Computed values

tetragonal Ge1 P2 Sr1 (space group I-42d)
functional: DFT (LDA)
calculated band gap: 0.59 eV

MgSn2Bi2 (space group Cmc21)
functional: hybrid DFT (HSE06)
calculated band gap: 0.00 eV